Er1 Hg2 Mg1 (space group Fm-3m) / r²SCAN (remark: 4f moments left out) / total magnetic moment per atom 0.00 μB/atom
Ga4 Ge1 Te4 (space group I-4) / r²SCANh / formation energy from the elements -0.40 eV/atom
Cu1 Fe1 Li1 S4 Sn1(010) (space group Pc) / r²SCAN / ionization potential (IP) 5.68 eV
Ga1 Pt1 Ta1 (space group P63/mmc) / r²SCAN / bulk modulus K 218 GPa
ordered BeSe0.8S0.2 (space group I-4m2) / HSE / calculated bandgap energy 3.49 eV
Nb4 S8 Zn1 (space group F-43m) / HSE / calculated minimum direct band gap 0.53 eV
Bi2 S4 Sn1 (space group R-3m) / HSE06+D3 / formation energy from the elements -0.40 eV/atom
As1 Ga1 Si1 (space group P212121) / r²SCANh / formation energy from the elements 0.00 eV/atom
Po2Te (space group P4/mmm) / r²SCAN / G 8 GPa / E 22 GPa
Au1 Cd1 Cs6 (space group Amm2) / r²SCAN+rVV10 / formation energy from the elements -0.08 eV/atom
Al1 Be2 F7(01-12) (space group R-3) / r²SCAN / ionization potential (IP) 10.14 eV
lithium metavanadate (LiVO3) (space group R3c) / PBEsol, for one domain at 0 K / absolute c-axis piezoelectric strain coefficient d33 9.2 pC/N
HgGaAlSiAs4 (space group I-4) / r²SCAN+rVV10 / G 41 GPa / E 104 GPa
Nb4 Ni28 Ta5(20-1) (space group C2/m), spin-restricted / r²SCAN / workfunction 4.17 eV
CaFeO3 (space group Pnma) / r²SCAN, harmonic / r2SCAN-calculated lowest optical vibrational frequency at Γ (minus sign for imaginary modes) 129 1/cm / highest Γ-point phonon frequency without LO-TO splitting (r2SCAN) 566 1/cm / min. cell-doubling phonon freq. (r2SCAN, imaginary as negative) 93 1/cm / largest imaginary phonon frequency (r2SCAN, given as negative, 0 if none) 0 1/cm / phonon cutoff frequency from r2SCAN 622 1/cm / centre of gravity of the r²SCAN vibrational density of states 321 1/cm
Fe3 O6 Ru1 (space group R3) / r²SCAN+U / calculated bandgap energy 0.23 eV
Be1 Se2 Zn1 (space group P-4m2) / HSE / volume per atom 20.0 Å³ per atom
Bi2 Mg1 Te4 (space group R-3m) / r²SCAN's bands fitted to HSE06's (with spin-orbit coupling) / SOC-included HSE06 gap of the input bands 0.24 eV
Ga1 K1 Te2 (space group I4/mcm) / r²SCAN+rVV10 / crystal density 4.81 g/cm3 / cohesive energy (E_coh) 3.08 eV/atom
La1 O7 Sn2 Y1 (space group Imma) / HSE / calculated minimum direct band gap 4.46 eV
F2 O8 Ta3 Tl1(110) (space group Cmmm) / r²SCAN (remark: may be polar) / surface energy γ 1.06 J m⁻²
O6 Rh1 Sb1 Ti1 (space group P42nm) / r²SCAN / G 96 GPa / E 253 GPa
CaNiCo2O6 (space group Cm) / r²SCAN / G 67 GPa / E 171 GPa
Al1 Fe1 Ga2(100) (space group P-421m), spin-restricted / r²SCAN / surface energy γ 1.86 J m⁻²
barium monoferrite (BaFe2O4) (space group P63) / r²SCAN+U / total magnetic moment per atom 0.00 μB/atom
F1 S1 Sb1 Se1 Sn1 (space group C2/m) / HSE06+D3 / static dielectric constant 98.4
O1 Sc2 Se2 (space group C2/m), temperature: 300, carriers: electrons, doping: 19 / r²SCAN / electron drift mobility along the second-best axis at T = 300 K from AMSET 29 cm²/(V s) / POP share of the total electron scattering rate at 300 K (pure crystal) 96 % / intrinsic electron–polar-phonon scattering rate at 300 K 68.5 per ps / μn from AMSET at 300 K and 10¹⁹ electrons/cm³ 29 cm²/(V s) / AMSET n-type conductivity at 300 K for n = 10¹⁹ cm⁻³ 46 S/cm / maximum n-type power factor along the best axis at 300 K (AMSET) 36.4 μW/(cm K²)
O5 Y2 Zr1 (space group Cmcm) / r²SCAN / crystal density 4.63 g/cm3 / formation energy with respect to competing phases 49 meV atom⁻¹ / cohesive energy (E_coh) 7.30 eV/atom
C3 F2 Hf4 (space group P-3m1) / Meep, on r²SCAN+D4 / wire grid polarizer contrast ratio at 248 nm 29.5 dB / wire-grid polarizer transmittance at 248 nm 46 %
strontium orthosilicate (Sr2SiO4) (space group Pnma) / r²SCAN / bulk modulus K 82 GPa
tungsten sulfoselenide (WSeS) (space group P-6m2), (11-28) surface plane / r²SCAN+rVV10 / surface energy γ 1.23 J m⁻²
Ni1 Pd1 Rh2 Y4 (space group R-3m) / GGA-PBEsol / G 36 GPa / E 98 GPa